bare Ir(111) substrate, ordered monolayer of the phosphonic acid C12H27O3P (R-PO(OH)2 → RPO3* + H2, R = dodecyl), 5.24 molecules/nm², 1 per cell
functional: optB88-vdW on rev-vdW-DF2 geometries
remark: this kind of calculation missed its lab check; such changes were mostly too negative; noisy by about 0.05 eV
overlayer-induced change in work function ΔW: -1.99 eV

bare Rh(111) substrate, ordered monolayer of the carboxylic acid C12H24O2 (R-COOH → RCOO* + ½ H2, R = undecyl), 5.36 molecules/nm², 1 per cell
functional: rev-vdW-DF2
remark: this kind of calculation missed its lab check; such changes were mostly too negative
overlayer-induced change in work function ΔW: -1.76 eV

bare Al(111), ordered monolayer of the alcohol C12H26O (R-OH → RO* + ½ H2, R = dodecyl), 3.63 molecules per nm², 1 per cell
functional: BEEF-vdW on rev-vdW-DF2 geometries
remark: this kind of calculation missed its lab check; such changes were mostly too negative; a thicker slab binds a little more weakly
overlayer-induced change in work function ΔW: -1.33 eV

bare monoclinic ZrO2(-111), ordered monolayer of the alcohol C8H18O (R-OH → RO* + H*, R = octyl, H* on a surface anion), 2.25 molecules per nm², 1 per cell
functional: optB88-vdW on rev-vdW-DF2 geometries
remark: this kind of calculation missed its lab check; such changes were mostly too negative
coating-induced vacuum level shift without band bending: -1.05 eV

bare RuO2(110), ordered monolayer of the phosphonic acid C18H39O3P (R-PO(OH)2 → RPO3H* + H*, R = octadecyl, H* on a surface anion), 2.55 molecules per nm², 1 per cell
functional: rev-vdW-DF2
remark: this kind of calculation missed its lab check; r2SCAN+rVV10's magnetism here may be an artefact; such changes were mostly too negative; without spin, though the layer may be magnetic
overlayer-induced change in work function ΔW: -0.72 eV

bare rutile GeO2(110), ordered monolayer of the alcohol C8H18O (R-OH → RO* + H*, R = octyl, H* on a surface anion), 3.74 molecules per nm², 2 per cell
functional: rev-vdW-DF2
remark: this kind of calculation missed its lab check; sensitive to the slab's thickness; such changes were mostly too negative; protons moved, so the layer isn't quite the equation's product
coating-induced vacuum level shift without band bending: -2.32 eV

bare Ru(0001) substrate, ordered monolayer of the carboxylic acid C7HF5O2 (R-COOH → RCOO* + ½ H2, R = pentafluorophenyl), 2.65 molecules/nm², 1 per cell
functional: BEEF-vdW on rev-vdW-DF2 geometries
remark: this kind of calculation missed its lab check; such changes were mostly too negative
overlayer-induced change in work function ΔW: 0.08 eV

bare Ti(0001), ordered monolayer of the amine C6H7N (R-NH2 → RNH2*, R = phenyl), 3.37 molecules per nm², 1 per cell
functional: rev-vdW-DF2
remark: this kind of calculation missed its lab check; r2SCAN+rVV10's magnetism here may be an artefact; such changes were mostly too negative; a ring has leant over, and binds through its carbons; without spin, though the layer may be magnetic
overlayer-induced change in work function ΔW: -1.99 eV

adsorbate-free GaN(10-10), ordered monolayer of the carboxylic acid C7H5F9O2 (R-COOH → RCOO* + H*, R = 1H,1H,2H,2H-perfluorohexyl, H* on a surface anion), 3.04 molecules/nm², 1 per cell
functional: r2SCAN+rVV10 on rev-vdW-DF2 geometries
remark: this kind of calculation missed its lab check; such changes were mostly too negative
coating-induced vacuum level shift without band bending: 0.08 eV

β-Ga<sub>2</sub>O<sub>3</sub>, clean (010) surface, ordered monolayer of the phosphonic acid C8H19O3P (R-PO(OH)2 → RPO3H* + H*, R = octyl, H* on a surface anion), 1.46 molecules/nm², 1 per cell
functional: BEEF-vdW on rev-vdW-DF2 geometries
remark: this kind of calculation missed its lab check; such changes were mostly too negative; protons moved, so the layer isn't quite the equation's product
coating-induced vacuum level shift without band bending: -0.61 eV

adsorbate-free RuAl(110), ordered monolayer of the alkyne C14H26 (R-C≡CH → RCC* + ½ H2, R = dodecyl), 3.19 molecules/nm², 2 per cell
functional: r2SCAN+rVV10 on rev-vdW-DF2 geometries
remark: this kind of calculation missed its lab check; r2SCAN+rVV10's magnetism here may be an artefact; such changes were mostly too negative
overlayer-induced change in work function ΔW: -1.10 eV

bare Ag(111), ordered monolayer of the alcohol C10H5F17O (R-OH → RO* + ½ H2, R = 1H,1H,2H,2H-perfluorodecyl), 2.32 molecules per nm², 1 per cell
functional: BEEF-vdW on rev-vdW-DF2 geometries
remark: this kind of calculation missed its lab check; such changes were mostly too negative
overlayer-induced change in work function ΔW: 0.05 eV

uncovered (110) surface of SnO<sub>2</sub> with the rutile structure, ordered monolayer of the carboxylic acid C13H26O2 (R-COOH → RCOO* + H*, R = dodecyl, H* on a surface anion), 4.66 molecules/nm², 2 per cell
functional: optB88-vdW on rev-vdW-DF2 geometries
remark: this kind of calculation missed its lab check; sensitive to the slab's thickness; such changes were mostly too negative; not every molecule is bonded to the surface; protons moved, so the layer isn't quite the equation's product
coating-induced vacuum level shift without band bending: -2.12 eV

bare Ni(111) substrate, ordered monolayer of the sulfonic acid C6H6O3S (R-SO3H → RSO3* + ½ H2, R = phenyl), 4.81 molecules/nm², 2 per cell
functional: rev-vdW-DF2
remark: this kind of calculation missed its lab check; such changes were mostly too negative
overlayer-induced change in work function ΔW: -2.73 eV

bare W(110) substrate, ordered monolayer of the carboxylic acid C11H5F17O2 (R-COOH → RCOO* + ½ H2, R = 1H,1H,2H,2H-perfluorodecyl), 3.54 molecules/nm², 1 per cell
functional: r2SCAN+rVV10 on rev-vdW-DF2 geometries
remark: this kind of calculation missed its lab check; such changes were mostly too negative; a carboxylate has bent over, and binds through its carbon too
overlayer-induced change in work function ΔW: 0.48 eV

4H-SiC (0001) bearing a single OH on each uppermost Si atom, ordered monolayer of the aminosilane C10H16F9NSi (O-H* + R-SiMe2(NMe2) → O-SiMe2R* + HNMe2, R = 1H,1H,2H,2H-perfluorohexyl), 2.44 molecules/nm², 1 per cell
functional: r2SCAN+rVV10 on rev-vdW-DF2 geometries
remark: this kind of calculation missed its lab check; on the hexagonally stacked one of this polytype's two terraces; such changes were mostly too negative; the uncoated slab has two close forms, which differ in work function
coating-induced vacuum level shift without band bending: 0.96 eV